LAK on r²SCAN geometries run on amorphous Ga-Zn-O with Ga:Zn = 5:1, Ga atom (bonded to 4 O at 1.83 to 1.93 Å), pristine, quenched model 8 (remark: such values missed their lab check; a learned potential made the glass; the sign means little, as η is near 1) finished: C_Q (e²qQ/h) of ⁷¹Ga = 18.9 MHz